crystal	symmetry	functional	E_mix (ref. CdSnP2 and CdSnAs2, both I-42d) [meV/atom]
Cd2Sn2As3P	C2	r²SCAN	2.150